Computed values

When Ge2BiGaTe5 (P3m1) (P3m1 order with 40% unlike pairs) is calculated with optB86b-vdW, the DOS near E$_{F}$ (about ±0.4 eV) is 0.342 states/eV per atom.
We ran DFT (PBE) on MoO$_{9}$Re$_{2}$ (#123) (-3% uniaxial strain along [110], other dimensions held) and found that its DOS near E$_{F}$ (about ±0.4 eV) is 0.167 states/eV per atom and its σ$_{uniaxial}$ (tensile > 0) is -12.55 GPa.
When titanium phosphide (TiP) (#225) (started as C2/m) is calculated with r2SCAN meta-GGA, the DOS near E$_{F}$ (about ±0.4 eV) is 0.607 states/eV per atom.
We ran r2SCAN meta-GGA on NbS$_{8}$VW (#8) and found that its DOS near E$_{F}$ (about ±0.4 eV) is 0.268 states/eV per atom.
When CdSe (Fm-3m) is calculated with DFT-LDA (remark: doubtful), the DOS near E$_{F}$ (about ±0.4 eV) is 0.217 states/eV per atom.
We ran DFT (PBEsol) on Hf$_{5}$N$_{6}$Zr (#189) (+2.25% uniaxial strain along [0001]) and found that its DOS near E$_{F}$ (about ±0.4 eV) is 0.291 states/eV per atom.
When Ru$_{7}$Ta$_{5}$Ti$_{2}$ (#123) is calculated with DFT (PBE), the DOS near E$_{F}$ (about ±0.4 eV) is 0.812 states/eV per atom.
When AgAl$_{9}$CuIr (#99) is calculated with DFT (PBE), the DOS near E$_{F}$ (about ±0.4 eV) is 0.343 states/eV per atom.